DFT results

We ran PBEsol on HSE06 geometries on substitutional gallium complexed with substitutional tin in Si (charge 0, spin 1/2, about C3v symmetry, nucleus: Si with 4 Si at 2.35 to 2.36 Å, 3.87 Å from the atom with the most spin, mean of 3 alike) (remark: probably depends on the cell's size) and found that its N↑ − N↓ in the atom's Voronoi cell is 0.022 electrons.